DFT results

With r²SCAN+rVV10, we obtain for Ba<sub>2</sub>Cu<sub>2</sub>HfS<sub>5</sub> in C2/m an E<sub>f</sub> of -1.74 eV atom⁻¹.
Calculations on monoclinic Al2K2SSeTe2 in C2 with HSE yield an E<sub>f</sub> of -1.09 eV atom⁻¹.
With WC, we obtain for HfMo2N3 in P6322 (remark: doubtful: it includes the strain energy of another functional's geometry) an E<sub>f</sub> of -1.16 eV atom⁻¹.
With r²SCAN+SOC, we obtain for Ag2In3Bi in Fmm2 (remark: doubtful: it includes the strain energy of another functional's geometry) an E<sub>f</sub> of 0.02 eV atom⁻¹.
With r²SCAN, we obtain for Ta<sub>5</sub>W<sub>4</sub>Ru in P4/mmm an E<sub>f</sub> of -0.19 eV atom⁻¹.
Calculations on InPS3Se in P1 with PET-OMAD-S+D3(BJ) (machine-learned potential) yield an E<sub>f</sub> of -0.40 eV atom⁻¹.
With GGA-PBEsol, we obtain for Sc<sub>4</sub>Co<sub>3</sub>RuC<sub>8</sub> in I-42m an E<sub>f</sub> of -0.34 eV atom⁻¹.
Calculations on Cu<sub>2</sub>ZnSiS<sub>2</sub>Se<sub>2</sub> in C2 with HSE yield an E<sub>f</sub> of -0.62 eV atom⁻¹.
With BEEF-vdW, we obtain for Ir<sub>5</sub>InGa<sub>4</sub> in P4/mmm (remark: doubtful: it includes the strain energy of another functional's geometry) an E<sub>f</sub> of -0.31 eV atom⁻¹.
With r²SCAN+rVV10, we obtain for TaNb<sub>5</sub>Co<sub>7</sub> in R3m an E<sub>f</sub> of -0.07 eV atom⁻¹.
Calculations on InAlN<sub>2</sub> in Pna2<sub>1</sub> with AM05 (remark: doubtful: it includes the strain energy of another functional's geometry) yield an E<sub>f</sub> of -0.78 eV atom⁻¹.
With r²SCAN+SOC, we obtain for Ti<sub>5</sub>NbTa<sub>2</sub>C<sub>6</sub> in Amm2 (remark: doubtful: it includes the strain energy of another functional's geometry) an E<sub>f</sub> of -0.88 eV atom⁻¹.
Calculations on Hf3SiN in Cmcm with HSE (remark: doubtful: it includes the strain energy of another functional's geometry) yield an E<sub>f</sub> of -1.21 eV atom⁻¹.
Calculations on SrMg<sub>6</sub>In<sub>2</sub> in P4/mmm with GGA-PBEsol yield an E<sub>f</sub> of -0.16 eV atom⁻¹.
Calculations on Cr3Si in Pm-3n with MACE-MPA-0 (machine-learned potential) yield an E<sub>f</sub> of -0.33 eV atom⁻¹. As measured, it has a formation enthalpy of -30 kcal/mol (298 K).
Calculations on NpFe<sub>2</sub>Si<sub>2</sub> in I4/mmm with r²SCAN (remark: doubtful: it relaxed to a cell whose proportions differ from the given one's by over 8%) yield an E<sub>f</sub> of -0.44 eV atom⁻¹.